Computed values

amorphous SiO2 with a surface OH density of 4.1 nm⁻², band of the N-C stretch of CH3 bonded to N (mixed with the N-C stretch of CH2 bonded to C and N; skeletal bend at Hf bonded to three N and O; the highest in wavenumber of 3 such; one mode per cell) at the reacting site after the step O-H* + Hf(NEtMe)4 → O-Hf(NEtMe)3* + HNEtMe, 1.5 nm² supercell
functional: r2SCAN+rVV10
remark: not checked against measurements; one small patch, and a learned potential made the glass; the product may have lower forms
IIR per cell (E ⊥ surface): 24 km/mol

H/Si(110) (H-capped everywhere but the reacting site), band of the Si-H stretch of SiH3 bonded to Si (one mode per cell) at the reacting site before the step SiH3* → SiH* + H2(g) (at two bonded surface atoms (Si-SiH3 and Si-H)), 1.3 nm² supercell
functional: r2SCAN+rVV10
remark: not checked against measurements; this method's intensities are noisy on Si and Ge, and weak ones by twofold or more
IIR per cell (E ⊥ surface): 0.3 km/mol